{"compound": "GaH2P3O10·2H2O", "space_group": "P2/c", "method": "HSE06+D3", "net magnetization [Bohr magnetons per atom]": 0.0}
{"compound": "LuNiO3", "space_group": "P21/c", "method": "r2SCAN+U", "volumetric mass density [g/cc]": 9.10, "ΔE vs. competing phases [meV per atom]": -5}